Computed values

O5Sb2Sr2 [C2/m] | AM05 | calculated E_g: 1.53 eV
AgAuCaGaMg [C222_1] | r2SCAN+SOC | calculated E_g: 0.00 eV